DFT results

GGA-PBEsol predicts that BiAg2AsSe4 [Imma, orthorhombic] (at 1 GPa) has a volume of 22 Å³ per atom.
EV93 gives Cd2Si2SbPAs2 [C2] a computed E_g (direct) of 0.991 eV.
LDA (VWN) gives Ru2Ir9Co [P4/mmm] (remark: doubtful) a largest local spin magnetic moment μ_spin of 0.252 Bohr magnetons.
LDA predicts that Al2Ga2AsSb3 [Fmm2, orthorhombic] (Amm2 order) (remark: doubtful: it includes the strain energy of another functional's geometry) has a ΔE relative to the Pmm2 configuration of -2.974 meV per atom.